[rev-vdW-DF2] ordered SnS0.25Se0.5Te0.25 [Pm, No. 6]: average electron effective mass = 0.22 m_0
[rVV10] 1T-PtSe2 [P-3m1, No. 164], shear strain of +1.5% between the [1-100] and [0001] directions: electronic density of states near the Fermi level (within about 0.2 eV) = 0.236 states/eV per atom, strain energy = 0.438 meV/atom, tangential stress = 0.418 GPa
[LDA] GeS, sheet, on the lattice of GeSe: ionization energy = 5.26 eV
[GFN1-xTB (tight binding)] AlB3N4 [Pm, No. 6], shear strain of +1.8% between the [100] and [010] directions: average electron effective mass = 0.59 m_0